* BaRhPd2In4 in R-3m: r2SCAN stiffness matrix element C11 139 GPa, stiffness matrix element C12 59.4 GPa, stiffness matrix element C13 37.5 GPa, stiffness matrix element C33 79.5 GPa, stiffness matrix element C44 31.6 GPa, stiffness matrix element C14 -19.7 GPa